According to r2SCAN+rVV10, the band of the Si-O stretch of O bonded to Hf and Si (mixed with the Si-O stretch of OH bonded to Si; motion of the slab's own bonds; one mode per cell) at the reacting site before the step O-H* + O-Hf(C5H5)(NMe2)2* → (O)2Hf(C5H5)(NMe2)* + HNMe2 (earlier: HfCp(NMe2)3 binds at O-H and loses NMe2 as HNMe2) on amorphous SiO₂ surface with 4.1 OH groups per nm² (in-plane cell area of 1.5 nm²) (remark: such values missed their lab check in r2SCAN+rVV10; one small patch, and a learned potential made the glass) has a harmonic wavenumber of 984 cm-1 and a harmonic wavenumber with D in place of H of 984 cm-1.
At the r2SCAN on r2SCAN+rVV10 geometries level, a Cl atom (in Cl3HOTa; bonded to Ta) of the adsorbed product of the step O-TaCl4* + H2O → O-TaCl3(OH)* + HCl (earlier: TaCl5 binds at O-H and loses Cl as HCl) on amorphous InGaZnO4 with 6.9 OH per nm² (coverage 0.86 per nm²) (remark: one small patch, and a learned potential made the glass; the surface is metastable, as it has a lower form; the product may have lower forms) shows a Bader charge of Cl (ground state) of -0.58 e, a Bader charge of Cl (with the core hole, counting its charge) of 0.10 e and an adsorbate's gain of Bader electrons with the core hole (which overstates the charge transfer) of 0.20.
At the r2SCAN ΔSCF on r2SCAN+rVV10 geometries level, a C atom (in C10H10ClHf; bonded to H, 2 C and Hf; one of 10 alike) of the adsorbed product of the step O-H* + HfCp2Cl2 → O-Hf(C5H5)2Cl* + HCl on hydroxylated monoclinic HfO2(-111), with 2.3 terminal OH and 2.3 bridging OH per nm² (coverage 0.76 per nm²) (remark: not checked against measurements; the product may have lower forms) shows a core-level C 1s binding-energy shift (relative to C bonded to H, 2 C and Hf in gaseous HfCp2Cl2) of -0.63 eV, an initial-state part of the C 1s shift (relative to C bonded to H, 2 C and Hf in gaseous HfCp2Cl2) of 0.22 eV and a final-state (screening) part of the C 1s shift (relative to C bonded to H, 2 C and Hf in gaseous HfCp2Cl2) of -0.85 eV.
According to r2SCAN+rVV10 on rev-vdW-DF2 geometries, an ordered monolayer of the thiol C12H26S (R-SH → RS* + ½ H2, R = dodecyl) on clean molybdenum (110) surface (remark: this kind of calculation missed its lab check) has a packing density with the lowest energy per molecule (out of 3.58, 4.09 and 4.77) of 3.58 molecules/nm².
According to rev-vdW-DF2, the reaction Ru(acac)3(g) + 3/2 CH3CH2OH(g) → Ru(s) + 3/2 CH3CHO(g) + 6 C2H4(g) + 3 CO2(g) (acac: acetylacetonate) (remark: this method missed its lab check, putting depositions too far uphill) has an electronic reaction energy of 4.33 eV, a reaction free energy with each gas at 1 bar (200 °C) of -2.30 eV, a reaction free energy with each gas at 1 bar (300 °C) of -3.54 eV and a reaction free energy with each gas at 1 bar (400 °C) of -4.76 eV.
According to PBE0-D3(BJ) on r2SCAN+rVV10 geometries, the reaction Si-O + HF → Si-F + H-O of one molecule with one Si-O bond in Si₄₀O₄₀N₁₈C₁₀H₁₄ model of amorphous SiOCN with 11 at.% hydrogen (one site selected for low final-state energy, d(Si–O) = 1.64 Å, ∠Si–O–Si = 144°, attacked Si with 3 O and 1 C neighbors, leaving O with 2 Si) (remark: barely checked against measurements; the glass is a bond-switching model; probably about 0.2 eV too low, to judge by coupled cluster on molecules) has a transition-state energy (relative to the free gas and the empty glass) of 1.05 eV and an activation barrier (from the molecule's lowest state beside the bond) of 0.55 eV.
According to r2SCAN on r2SCAN+rVV10 geometries, an O atom (bonded to H and C) of intact adsorbed acetic acid on bare MgO(100) (coverage 0.71 per nm²) (remark: at best metastable, as a reacted form is lower; less sure, as electrons probably drifted into a level that the hole pulls down) has a Bader charge of O (with the core hole, counting its charge) of -0.86 e and an adsorbate's gain of Bader electrons with the core hole (which overstates the charge transfer) of 0.21.
At the ωB97M-V//ωB97X-D3(BJ) level, the gas-phase dissociative ionization e⁻ + SiCpMe → SiCp⁺ + CH3 + 2 e⁻ (remark: not checked against measurements) shows a thermochemical threshold energy at 0 K of 7.79 eV.
According to transition-state theory on r2SCAN+rVV10, the reaction Cl* + H* → HCl(g) (recombinative desorption) at neighbouring atoms of two dimers in one row (Si-Cl and Si-H) on otherwise H-covered Si (001)-2×1 surface with +1.5% in-plane lattice strain (A = 2.44 nm² per surface cell) (remark: this method missed its lab check on barriers; a lower path may exist; the products lie above the transition state) has a log10 of the rate constant of crossing the barrier in s⁻¹ (400 °C) of -8.0, a log10 of the rate constant of crossing the barrier in s⁻¹ (600 °C) of -3.0, a log10 of the rate constant of crossing the barrier in s⁻¹ (800 °C) of 0.2 and a log10 of the rate constant of crossing the barrier in s⁻¹ (1000 °C) of 2.4.